When In2AlN3 [P3m1] (at 15 GPa) is calculated with B1WC, the average volume per atom is 13 A^3/atom.
We ran DFT-PBEsol on AuLi [I41/amd] and found that its average volume per atom is 15 A^3/atom.
When GeHf₂N₄ [I4̄2d, no. 122] (+2.4% uniaxial deformation along [001]) is calculated with DFT-PBEsol, the average volume per atom is 13 A^3/atom.
When Li₂O₄PTl [I4̄2m, no. 121] (-1.5% uniaxial deformation along [100]) is calculated with PET-MAD-S 1.6 (machine-learned potential), the average volume per atom is 12 A^3/atom.